[r²SCAN] cotunnite-type magnesium dihydride: transverse speed of sound in a polycrystal = 3.978 km/s, elastic Debye temperature = 660.1 K
[r²SCAN] GaAl2As3 (space group I-4m2), +2.4% biaxial strain in the (110) plane: strain normal to the (110) plane = -2.259 %
[GGA-PBEsol] SnGeSiO6 (space group P312): static permittivity = 12.5
[MS-B86bl] CaCdAg4S4 (space group C2/m): volume = 20.7 Å³ per atom
[r²SCAN] In2Al3P4Sb (space group R3m), (11-20) biaxial strain, ε = +1% (remark: without LO-TO splitting): top optical phonon = 439 cm⁻¹
[AM05] magnesium ruthenium silver silicide (MgRuAgSi) (space group F-43m): calculated band gap = 0.00 eV
[WC] CuIn2PSe2 (space group I-4m2), external pressure of 8 GPa: volume = 22.8 Å³ per atom
[r²SCAN] Li3IrO4 (space group Cmmm) (remark: not the ground state): lowest optical phonon at the zone centre (negative if imaginary) = 28.67 cm⁻¹
[HSE] HfZrSe2Te2 (space group P3m1) (remark: doubtful: it includes the strain energy of another functional's geometry): energy of formation = -1.28 eV per atom
[LDA] B1 strontium monoxide, (110) biaxial strain, ε = +1.2%: calculated smallest direct gap = 3.248 eV [experimental value: unstrained SrO (NaCl structure, Fm-3m): smallest direct gap 5.79 eV (2 K, at X)]
[HISS] PtTe (space group R-3m): density of states within about 0.2 eV of the Fermi level = 0.371 states/eV per atom, mean Fermi velocity = 9.716 10⁵ m/s
[vdW-DF3-opt1] tantalum niobium titanium nitride (TaNbTiN3) (space group Amm2), fixed TaNbVN3 cell: density of states within about 0.2 eV of the Fermi level = 0.466 states/eV per atom
[GGA-PBEsol] Sc3CuGa5 intermetallic (space group P-62m): density of states within about 0.2 eV of the Fermi level = 0.442 states/eV per atom, shear modulus (Hill average) = 54.32 GPa, Young's modulus (Hill average) = 137.3 GPa, elastic constant C11 = 146.5 GPa, elastic constant C12 = 76.93 GPa, elastic constant C13 = 64.58 GPa
[r²SCAN] lanthanum iridium arsenide (LaIrAs) (space group I41md), (100) biaxial strain, ε = -1%: density of states within about 0.2 eV of the Fermi level = 0.555 states/eV per atom, energy relative to the unstrained cell = 2.475 meV/atom, mean in-plane stress, positive in tension = -1.770 GPa
[rev-vdW-DF2] CdZn3Se2STe (space group Cm): hole mass (harmonic mean over directions) = 0.199 m_e
[HSE] Ba2ScRuO6 (space group Fm-3m) (remark: not the ground state): energy of formation = -2.58 eV per atom
[PET-OMAD-S (machine-learned potential)] indium gallium aluminum phosphide (In2GaAlP4) (space group P-4m2): energy of formation = -0.33 eV per atom
[HSE] Li2Be2PSb (space group P4mm): calculated smallest direct gap = 1.448 eV
[LDA] barium strontium antimonide (Ba2SrSb2) (space group P-3m1) (remark: doubtful: the gap is so narrow that the bands may be crossed or inverted): calculated smallest direct gap = 0.555 eV
[MACE-MPA-0 (machine-learned potential)] MgZn3S2Se2 (space group R-3m): lowest optical phonon at the zone centre (negative if imaginary) = 39.36 cm⁻¹
[optB86b-vdW] La2Mn2O3S2 (space group I4/mmm): largest spin moment on one atom = 4.121 μB
[PET-OMat-S (machine-learned potential)] strontium copper silver phosphide (Sr2CuAgP2) (space group P-6m2): bulk modulus = 54 GPa
[GGA-PBEsol] ZrTa3Cr8 intermetallic (space group P-4m2) (remark: without LO-TO splitting): top optical phonon = 409 cm⁻¹
[HSE] sodium cesium niobium oxide (Na2CsNbO4) (space group I-42m), (001) biaxial strain, ε = -2%: lowest optical phonon at the zone centre (negative if imaginary) = 85.54 cm⁻¹